lanthanum tungsten carbide (LaW8C9) (Cc), middle dopant–dopant configuration by DFT (r2SCAN) => shortest La···La pair distance d_min 4.134 Å
Ba9LaAu4Bi2 intermetallic (P1), pair in the close arrangement by DFT (r2SCAN) => shortest La···La pair distance d_min 3.700 Å
LaMo11Ir4 (P1), middle pair by DFT (r2SCAN) => shortest La···La pair distance d_min 2.886 Å